r2SCAN+rVV10 on rev-vdW-DF2 geometries gives an ordered monolayer of the phosphonic acid C18H39O3P (R-PO(OH)2 → RPO3H* + ½ H2, R = octadecyl) on bare WC(0001), ending in W (3.9 molecules per nm², 2 per cell) (remark: this kind of calculation missed its lab check; such changes were mostly too negative) a change in work function on coating of -2.97 eV.